compound & symmetry & theory & remark & magnetization M [μB per atom] \\
\hline
Ba24Zr5ReO36 & P-3 & r²SCAN & the magnetic order is undecided & 0.0 \\
Y2IrGe2 & C2/m & r²SCAN & - & 0.0 \\
ZnGaSnSb3 & Cm & r²SCAN+rVV10 & - & 0.0 \\
trigonal BaFeTeO6 & P312 & r²SCAN+U & the magnetic order is undecided & 0.4 \\
orthorhombic Nb12InAl3 & Pmmm & r²SCAN & - & 0.0 \\
rhombohedral Ta2C & R-3m & r²SCAN & - & 0.0 \\
monoclinic Sr4RhPt & C2/c & r²SCAN & - & 0.0 \\
Sr23MgSn4O32 & Cmmm & r²SCANh & - & 0.0 \\
Ag2SeF6 & P42/mnm & HSE & - & 0.0 \\
orthorhombic Y4BiS2 & Cmcm & r²SCAN & - & 0.0 \\
Mg8Tl & C2/m & r²SCAN & - & 0.0 \\
Bi2(SO3)3 & P21/c & HSE & - & 0.0 \\
tetragonal Cs2SrI4 & I4/mmm & r²SCAN & - & 0.0 \\
monoclinic Ca2YNbO6 & P2_1/c & r²SCAN & - & 0.0 \\
tetragonal Li2AgSn2 & I4_1/amd & r²SCAN & - & 0.0 \\
zircon-type GdVO4 & - & r²SCAN+U & - & 0.0 \\